DFT results

* Ta6Ni16Ga4Ge3 (tantalum nickel gallium germanide) [I4/mmm], (112) facet, spin polarization neglected: r2SCAN surface energy per unit area 2.15 J/m2
* Ti3N4 (titanium nitride) [Cmmm], (201) facet: r2SCAN surface energy per unit area 0.95 J/m2
* Ca4MnSi3 (calcium manganese silicide) [I4/mcm], (112) facet: r2SCAN surface energy per unit area 0.76 J/m2
* Ac4Si3 (actinium silicide) [I-43d], (321) facet: r2SCAN+rVV10 surface energy per unit area 1.05 J/m2